Calculated properties

DD-PBE0 on HSE06 geometries gives the Cu_i-Y_Hf associate in baddeleyite-type hafnium oxide (charge +1, spin 1/2, about C1 symmetry, nucleus: Y with 7 O at 2.16 to 2.34 Å, part of the defect, 3.0 Å from the atom with the most spin) a N↑ − N↓ in the atom's Voronoi cell of -0.002 electrons.
DD-PBE0 on HSE06 geometries predicts that the Zn_Ga-Ge_Ga associate in β-gallium oxide (charge +1, spin 1/2, on the Ga site with 4 O at a mean 1.84 Å and the Ga site with 4 O at a mean 1.84 Å, about C1 symmetry, nucleus: Zn with 4 O at 1.87 to 2.01 Å, part of the defect, 2.01 Å from the atom with the most spin) has a ⁶⁷Zn quadrupolar coupling constant C_Q of -26.8 MHz and a N↑ − N↓ in the atom's Voronoi cell of 0.003 electrons.
r2SCAN on HSE06 geometries predicts that Mo_Ti in rutile titanium dioxide (P42/mnm) (charge -1, spin 3/2, about D2h symmetry, nucleus: O with 3 Ti at 1.93 to 2.02 Å, 3.48 Å from the atom with the most spin, mean of 4 alike) (remark: in a test radical the isotropic part was over 25% off the all-electron value) has an isotropic ¹⁷O hyperfine constant A_iso of -0.24 MHz and a ¹⁷O anisotropic HFCC A_aniso (A∥ = A_iso + 2A_aniso) of -0.22 MHz.
HSE06 hybrid DFT predicts that the Sn_Ga-Mn_Ga associate in α-gallium nitride (charge +1, spin 2, about C1 symmetry, nucleus: N with 2 Ga at 1.94 to 1.95 Å, 1 Sn at 2.02 Å and 1 Mn at 2.06 Å, 2.06 Å from the atom with the most spin) has an a_iso(¹⁴N) of 5.24 MHz, a dipolar hyperfine coupling T of ¹⁴N (A∥ = A_iso + 2T) of 0.79 MHz, an e²Qq/h (¹⁴N) of -1.60 MHz, an electric field gradient asymmetry parameter of 0.81, a N↑ − N↓ in the atom's Voronoi cell of 0.079 electrons and a s contribution to the site's PAW-sphere spin magnetisation of 0.007 electrons.
HSE06 hybrid DFT predicts that Au_i in 2H-molybdenum diselenide (P63/mmc) (chemical potentials referenced to the elemental phases) (remark: a lower state may be missing; not checked against measurements) has a defect formation energy E^f for a mid-gap Fermi level of 2.53 eV, a q minimizing the formation energy E_f(q) at E_F = E_g/2 above the VBM of 1 e, a formation energy at the VBM for charge state +1 of 1.83 eV and a formation energy at the VBM for charge state -1 of 4.15 eV.
PBEsol on HSE06 geometries gives the Zr_Al-S_N associate in wurtzite aluminum nitride (charge -1, spin 1/2, about C1 symmetry, nucleus: Al with 4 N at 1.82 to 1.91 Å, 3.12 Å from the atom with the most spin) (remark: the ground state is unsure; the isotropic part lacks core polarization) a ²⁷Al isotropic hyperfine coupling constant of 8.23 MHz and an axial part b of the aluminum-27 hyperfine interaction (A∥ = A_iso + 2b) of 0.98 MHz.
LDA on r2SCAN+rVV10 geometries gives a shorted capacitor of wurtzite Zn0.67Mg0.33O (0001) between N-ended ZrN(111) electrodes (8 cation planes thick, ordered alloy with zigzag chains of the rarer cation, rock-salt ZrN strained to fit the film, abrupt single-domain model) (remark: not checked against measurements; an electrode reconstructed; a band edge is near the Fermi level in r2SCAN+rVV10, so carriers may spill into the film) a normal component of the electric field within the film (negative if directed against the polarisation) of -3.2 MV/cm.
r2SCAN meta-GGA gives a periodically ordered alloy containing 1 Pd_Cu per 16 Cu lattice sites in copper (Fm-3m) (neutral Cu15Pd cell, space group Im-3m) a mean a-axis lattice parameter in terms of the host cell of 3.599 Å.
r2SCAN+rVV10 gives the reaction O-AlMe(OH)* + H2O → O-Al(OH)2* + CH4 (co-reactant's ligand exchange; following O-H* + AlMe3 → O-AlMe2* + CH4 and then O-AlMe2* + H2O → O-AlMe(OH)* + CH4; the grafted Al is bonded to one O and one OH of the surface) on α-cristobalite SiO2(101) with a single-silanol surface concentration of 4.9 × 10¹⁴ cm⁻² (1.63 nm² supercell) (remark: charges from the smooth valence density) a Bader charge on the reacting Al atom in the transition state of 2.46 e and a Bader charge on the reacting C atom in the transition state of -0.74 e.
HSE06 on r2SCAN geometries gives an O atom (bonded to 3 Ga at 1.83 to 1.97 Å) in amorphous In-Ga-Zn-O (In:Ga:Zn = 1:4:1) (pristine structure from quench run 6) (remark: such values missed their lab check; a learned potential made the glass) a nuclear quadrupole coupling constant C_Q of ¹⁷O of 5.98 MHz.
r2SCAN + T-matrix gives F_As in zinc-blende indium arsenide (charge-neutral defect, F relaxed from the lattice site to an interstitial-like position next to a vacancy) (remark: not checked against measurements; the host's gap nearly or wholly closes in this functional; rough, as a distortion around the defect is nearly unstable) a frequency of the lowest phonon-scattering resonance, sharp or broad, determined from scattering phase shifts of 1.1 THz.
HSE06 hybrid DFT gives La on Zr's site next to Si on Hf's site in HfZrO4 (Pc) (an ordered alloy, in its lowest form at each charge) (remark: not checked against measurements) an algebraically smallest eigenvalue of P_ij, the elastic dipole tensor, in the -1 charge state with E_F at the valence-band edge (positive if the crystal expands) of 16.0 eV, a P_2 (principal elastic dipole components ordered P_1 ≤ P_2 ≤ P_3, positive = expansive), q = -1, E_F = E_VBM of 20.8 eV and a largest eigenvalue of the defect force-dipole tensor at charge -1, with the Fermi level at the valence band edge (positive when the defect expands the lattice) of 25.6 eV.